DFT-r2SCAN gives Hf2TaCN2 in I4/mmm a theoretical density of 13.93 g/cm^3, a mean nearest-neighbour distance of 2.224 Å, a lattice parameter a of 3.175 Å, a c-axis length of 13.67 Å and an average Ta-site bond length (6 nearest neighbors) of 2.267 Å.